| Formula | Symmetry | System | Functional | Remark | Result |
|---|---|---|---|---|---|
| ordered Mg0.5Zn0.5Hf0.5Zr0.5(110) | P4mm, tetragonal | 8.7 Å film | r²SCAN | - | mean distance to the nearest neighbour 2.853 Å; distance between the film's outermost nuclei 6.642 Å; shortest distance between two atoms 2.756 Å |
| Fe3Mn(100) | I4/mmm, tetragonal | 6.9 Å film | PBEsol | doubtful | calculated band gap 0.0 eV |
| Sn2Pd3Au2 | C2/m, monoclinic | Cd_Au center, 1 in 8 | r2SCAN+SOC | - | density of states within about 0.4 eV of the Fermi level 0.351 states/eV per atom |
| La2Sc | R32 | - | r²SCAN | - | volume 33 Å³ per atom |
| CuHg2GaTe4 | I-42m | Ag substituting for Cu, 1 in 4 | r2SCAN+rVV10 | - | substitution energy 0.0 eV |
| Th2S2SeH2 | R-3m, rhombohedral | nanosheet, 2 layers | r2SCAN+D3(BJ) | - | ionization energy 7.4 eV |
| La4IrZn3 | Fmmm | - | r²SCAN | - | lattice constant a 7.379 Å; lattice constant b 7.378 Å; density 7.721 g/cm³; mean distance to the nearest neighbour 3.176 Å; mean distance from Ir to its 8 nearest neighbours 3.159 Å |
| Al6RhBa | P4/mmm, tetragonal | neutral Rh_i center, 32-atom cell | WC | - | density of states within about 0.4 eV of the Fermi level 0.400 states/eV per atom |
| AgGaClBr3 | P1 | - | HSE06 | - | volume 35 Å³ per atom |
| In4Au3Sb2 | P3m1, trigonal | Zn_Au center (next to 7 In and 1 Sb), 1 in 12 | MACE-MPA-0 (machine-learned potential) | - | substitution energy 0.8 eV |
| CaRuZn | C2/m | Zr substituting for Ca, 1 in 12 | PBEsol | - | substitution energy -0.2 eV |
| Mo5Ta11 | Pm, monoclinic | neutral Vac_Ta center (site 5 of 8), 32-atom cell, Ta-rich | PBEsol | - | formation energy 3.0 eV |
| Al2CoIr(110) | P4/mmm, tetragonal | 6.2 Å film | PBEsol | - | surface energy 2.4 J/m² |
| RuPS(001) | P2_1/c, monoclinic | 10.8 Å film | HSE06 | - | calculated band gap 0.9 eV |
| MnInScSe3 | Cmcm, orthorhombic | - | r²SCAN | not the ground state; doubtful: it includes the strain energy of another functional's geometry | formation energy -1.1 eV per atom |
| ordered Cd0.8Zn0.2S0.8Te0.2(11-20) | R3m, rhombohedral | 4.1 Å film | HSE06 | - | mean distance to the nearest neighbour 2.433 Å; distance between the film's outermost nuclei 3.283 Å; shortest distance between two atoms 2.257 Å |
| ordered In0.75Ga0.25As | P-4m2, tetragonal | Sn_In center (site 3 of 3), 1 in 12 | r2SCAN+D3(BJ) | doubtful: it includes the strain energy of another functional's geometry | substitution energy 1.1 eV |
| VPt3 | P21/m | (100) surface, 9.4 Å film | PBEsol | - | density of states within about 0.2 eV of the Fermi level 0.981 states/eV per atom |
| rorisite (CaFCl) | P4/nmm | Se substituting for Cl, under +1.2% of biaxial strain in the (001) plane, 1 in 8 | r²SCAN | - | calculated widest gap near the Fermi level 3.926 eV; calculated gap between filled and empty levels 0.917 eV |
| BiLa2SbTe2 | P-4m2, tetragonal | Mn_Bi center, 1 in 4 | r²SCAN | - | lattice constant a 4.443 Å; lattice constant c 9.739 Å; mean distance from the doped site to its 8 nearest neighbours 3.275 Å; change in volume per atom -0.848 % |
| Ni3MnS4 | P-43m, cubic | As_S center, 1 in 16 | r²SCAN | - | substitution energy 1.0 eV |
| Rb2PdH4 | P42/mnm | (100) surface, 11.6 Å film | AM05 | - | electron affinity 1.0 eV |
| ordered Ga0.5Al0.5Bi(110) | I-42d, tetragonal | 9.0 Å film | LDA | doubtful: it includes the strain energy of another functional's geometry | surface energy 0.5 J/m² |
| CuIrLa | C2/m, monoclinic | - | r2SCAN+D3(BJ) | - | density of states within about 0.4 eV of the Fermi level 0.506 states/eV per atom |
| ordered In0.4Ga0.6P0.4As0.6 | Cm, monoclinic | Ge_In center (next to 3 As and 1 P), 1 in 6 | HSE06 | doubtful: it includes the strain energy of another functional's geometry | substitution energy 1.3 eV |
| CaTiF6 | R-3 | In substituting for Ti, 1 in 4 | HSE06 | - | calculated widest gap near the Fermi level 6.353 eV; calculated gap between filled and empty levels 0.611 eV; largest spin moment on one atom 0.151 μB |
| Ba4B2N4O | Cmce, orthorhombic | Al_B center, 1 in 8 | r²SCAN | - | substitution energy 3.5 eV |
| AuLiC2 | P-6m2, hexagonal | Ag_Au center, 1 in 12 | HSE06 | - | calculated widest gap near the Fermi level 2.093 eV; calculated gap between filled and empty levels 2.093 eV |
| Ti2MoGe2 | P4/mbm | (101) surface, 12.3 Å film | HSE06 | - | density of states within about 0.2 eV of the Fermi level 0.408 states/eV per atom |
| Hf5Mo5Ge6 | P321 | neutral Mo vacancy (14-fold site), 32-atom cell | LDA | - | density of states within about 0.4 eV of the Fermi level 0.668 states/eV per atom |
| scheelite-type BaWO4 | I41/a | Bi substituting for W, 1 in 4 | LDA | doubtful: it includes the strain energy of another functional's geometry | substitution energy 8.6 eV |
| CaPS3 | R-3 | - | r2SCAN+D4 | - | electron effective mass 0.91 electron masses |